Within LDA, lithium niobate (LiNbO3) [No. 12] (-0.5% uniaxial deformation along [010]) is found to have a calculated direct gap Eg,dir of 3.658 eV. Measurements on unstrained LiNbO3 (R3c) find a smallest direct gap of 4.3 eV (single crystal, 298 K, direct transition).
Within PBEsol, ordered PbS0.25Se0.75 [No. 123] is found to have a length of lattice vector a of 4.270 Å, a lattice constant c of 12.12 Å, a density of 8.250 g/cm³ and a mean nearest-neighbor separation of 2.999 Å.
Na4AsF [No. 166] was studied in PBEsol, where its volume equals 20 Å³/atom.
sarcopside-type Ni3P2O8 was studied in PBE+U, where its highest spin magnetic moment among all atomic sites equals 1.823 μB.